Ge5Sb2Se8 (space group Cm, monoclinic) was studied in hybrid DFT (HSE06), where its theoretical least direct gap equals 0.52 eV. PdPt2S6 (space group P3m1, trigonal) was studied in r2SCAN+rVV10, where its formation energy equals -0.4 eV/atom. Within DFT (r2SCAN), LaScBe4C4 (space group P4/mmm, tetragonal) is found to have an energy above competing phases of 78 meV/atom and a states at Fermi level of 0.29 per eV per atom. Within DFT (r2SCAN), KLi6TaO6 (space group R-3m, rhombohedral) is found to have a density of 4.27 g/cm³, an energy above competing phases of -29 meV/atom and a cohesive energy of 4.91 eV/atom. delafossite CuInO2 (space group R-3m) was studied in DFT (r2SCAN), where its theoretical band gap equals 0.7 eV. Within DFT (r2SCAN), YSiH (space group Cmcm, orthorhombic) is found to have a volume of 15 Å³/atom. Within r2SCAN+D4, averaged at 300 K, AgC4N3 (space group Ima2, orthorhombic) is found to have a mean hole mass of 2.29 mₑ. Within DFT (PBE), ZrRu2Si2 (space group I4/mmm, tetragonal) is found to have a formation energy of -0.8 eV/atom. When NbCoSn (F-43m) is measured, the density is 8.54 g/cm³ (MgAgAs type, X-ray density). NbCoSn (space group F-43m) was studied in DFT (r2SCAN), where its density equals 8.62 g/cm³, its energy above competing phases equals -157 meV/atom and its cohesive energy equals 5.11 eV/atom. K3NaAu2P2 (space group Pm, monoclinic) was studied in r2SCAN+rVV10, where its density equals 4.78 g/cm³, its energy above competing phases equals 20 meV/atom and its cohesive energy equals 2.88 eV/atom. As measured, Ti2GeC (P63/mmc) has a resistivity of 30 μΩ cm (211 MAX phase, 300 K). Within DFT (r2SCAN), MAX-phase Ti2GeC is found to have a resistivity at 300 K of 18 μΩ cm. Within r2SCAN, for the best-conducting or the mean polarisation, CaOsB (space group P4/nmm, tetragonal) (wavelength: 1000, thickness: 10) (remark: above a zero of ε1 at 1.93 eV that is too damped to count) is found to have an energy of the lowest plasmon for the best-conducting or the mean polarisation of 11.91 eV. Within r2SCAN+rVV10, Hg2O (space group P-3m1, trigonal) is found to have a volume of 17 Å³/atom. Within hybrid DFT (HSE06), Cs2CuSb (space group Cmcm, orthorhombic) is found to have a magnetic moment of 0.0 μB/atom. Within r2SCAN+rVV10, CaPbTi2O6 (space group R3, rhombohedral) is found to have a volume of 12 Å³/atom. Within r2SCAN+rVV10, Hg3Ta2O2F8 (space group P21/c, monoclinic) is found to have a volume of 17 Å³/atom.